{"compound": "polar dissociation of an isolated GeHF2Cl molecule to GeHF2⁺ and Cl⁻ by electron impact", "method": "B2GP-PLYP-D3(BJ)//ωB97X-D3(BJ)", "remark": "not checked against measurements", "thermochemical threshold energy at 0 K [eV]": 9.53}
{"compound": "SiO2 on 4H-SiC(11-20)", "system": "O atom (bonded to 2 Si at 1.62 to 1.64 Å with an angle of 132°; 4.3 Å from the defect's centre; 5.4 Å into the amorphous SiO2 from the interface) at an O vacancy (charge +2; 4.0 Å into the amorphous SiO2 from the interface) in a stack", "method": "r²SCAN ΔSCF on HSE06 geometries", "remark": "atoms' shifts narrowly missed their lab check; one small model of the interface; not converged with the cell's size", "core-level O 1s binding-energy shift (relative to the same atom without the defect) [eV]": 1.10}
{"compound": "Co–I bond cleavage CoI* → Co* + I* on the Co/Si-terminated (100) face of CoSi", "method": "rev-vdW-DF2", "remark": "this method missed its lab check", "activation barrier from the adsorbed reactant [eV]": 0.83}
{"compound": "Nb6 cluster adsorbed on monolayer MoS2", "system": "lowest in energy among the flat-lying isomers", "method": "r²SCAN+rVV10", "shortest Nb-Nb distance within the cluster [Å]": 2.88, "shortest distance to a surface S atom [Å]": 2.32, "net Bader charge on the cluster [e]": 4.81, "net Hirshfeld spin moment on the cluster [μB]": 0.1, "adhesion energy against the free cluster frozen in this shape (positive if bound) [eV]": 12.21}
{"compound": "the reaction Si2* → 2 Si* on Al/Rh-terminated RhAl(110)", "method": "harmonic transition-state theory on optB88-vdW//rev-vdW-DF2", "remark": "the same calculation in rev-vdW-DF2 missed its lab check on barriers", "log10 of the backward rate constant in s⁻¹ (300 °C, per site at unit coverages)": 11.3}
{"compound": "formation of Zr(N(CH3)2)Cl3 and SiH3Cl from ZrCl4 and SiH3N(CH3)2 by gas-phase ligand exchange", "method": "CCSD(T)//ωB97X-D3(BJ)", "remark": "not checked against measurements; its basis overbinds saddles with such heavy atoms, so the barrier is probably too low", "activation enthalpy at 298 K (from separated reactants, singlet path) [kJ/mol]": 19.6}
{"compound": "polar dissociation of an isolated TiI3 molecule to TiI2⁺ and I⁻ by electron impact", "method": "PBE0-D3(BJ)//ωB97X-D3(BJ)", "remark": "not checked against measurements", "thermochemical threshold energy at 0 K [eV]": 7.77}
{"compound": "Si-Si bond cleavage in SiH(OSiH3)(SiH3)-SiH3 (a cluster model of the native oxide on silicon) by HF2⁻ in aqueous solution", "system": "with 3 extra explicit water molecules and 1 M etchant, via an associative route", "method": "ωB97M-V/SMD//B3LYP-D4", "remark": "this method missed its lab check; rough, as its top isn't a saddle", "Gibbs energy barrier at 25 °C (largest rise from the reactants or any minimum reached first) [kJ/mol]": 77.9, "log10 of the Eyring rate per bond in s⁻¹ (25 °C, 1 mol/L of etchant)": -0.8, "log10 of the second-order Eyring rate constant per bond in L mol⁻¹ s⁻¹ (25 °C, dilute limit)": -0.8}